Simulation summary

[RPBE on PBEsol geometries] Mo (Im-3m), interstitial C at the ⟨100⟩ edge dislocation, Burgers vector ⟨100⟩, line along ⟨011⟩, glide plane (011), one defect per 8.9 Å of line (remark: the same calculation in r2SCAN missed its lab check in other metals): dislocation binding energy E_b (E_b > 0 means attraction) = 2.41 eV
[B2GP-PLYP-D3(BJ)//ωB97X-D3(BJ)] gaseous Se(OH)(OEt), name: ethoxo(hydroxo)selenium (remark: not checked against measurements): vertical ionisation energy (VIE) = 8.74 eV, adiabatic ionization energy (AIE) = 8.27 eV, adiabatic electron affinity EA_ad = 0.77 eV, first VDE of the corresponding monoanion = 2.86 eV
[r2SCAN + T-matrix and Boltzmann transport] diamond-cubic germanium, N_Ge, -1 charge state, 1 × 10²⁰ defects per cm³, at 300 K within the relaxation time approximation, excluding scattering by free carriers (remark: this method missed its lab check on dopants that give free carriers; sensitive to a small gap between the defect's levels): 50% accumulation frequency of the lattice thermal conductivity = 1.3 THz, mean free path below which phonons carry 50% of the heat = 440 nm
[transition-state theory on r2SCAN+rVV10] standard-density a-SiO2 network prepared by the bond-switch technique, one He atom, at the bottleneck of one simulation cell, within a ring of 11 Si and 11 O, centered 2.53 Å from the nearest atom of the unperturbed glass, shortest contact He···O 2.57 Å (remark: this method missed its lab check on average over such films; the glass is a bond-switching model; uncertain by an order of magnitude or more; this model of silica is too open, and so too permeable): log10 P at 25 °C for that cell (dilute-gas permeability P in mol/(m·s·Pa)) = -13.4, log10 P at 200 °C for that cell (dilute-gas permeability P in mol/(m·s·Pa)) = -13.1, log10 P at 400 °C for that cell (dilute-gas permeability P in mol/(m·s·Pa)) = -12.9, log10 P at 900 °C for that cell (dilute-gas permeability P in mol/(m·s·Pa)) = -12.7